With DFT (r2SCAN), we obtain for Nb3Pt2Ti3 (space group R32, no. 155) a quadrupole coupling size (Nb) of 94.4 MHz and a highest NQR line (Nb) of 15.7 MHz. Calculations on ordered Ta0.5Nb0.5Se2 (space group P-6m2, no. 187) with r²SCAN+rVV10 yield a quadrupole coupling size (Nb) of 61.5 MHz and a highest NQR line (Nb) of 10.3 MHz.